binary-encounter-Bethe (BEB) theory on G0W0 levels//ωB97X-D3(BJ) gives gaseous GeMe3(OCH2CF3) (name: trimethyl(2,2,2-trifluoroethoxy)germane) (remark: this method missed its lab check) a peak electron-impact TICS of 21.4 Å². binary-encounter-Bethe (BEB) theory on Hartree-Fock orbitals with an ωB97M-V threshold predicts that gaseous AlCl3(SMe2) (name: trichloro(dimethyl sulfide)aluminium) (remark: this method missed its lab check) has a peak electron-impact TICS of 20.3 Å². binary-encounter-Bethe (BEB) theory on Hartree-Fock orbitals with an ωB97M-V threshold predicts that gaseous Te(SiH3)2 (name: bis(silyl)tellurium) (remark: this method missed its lab check) has a peak electron-impact TICS of 14.1 Å². binary-encounter-Bethe (BEB) theory on G0W0 levels//ωB97X-D3(BJ) gives gaseous Co(CO)(NO)(thf) (name: carbonyl(nitrosyl)(tetrahydrofuran)cobalt) (remark: not checked against measurements; spin-contaminated) a peak electron-impact TICS of 23.1 Å² and an incident electron energy at maximum ionization cross section of 89 eV.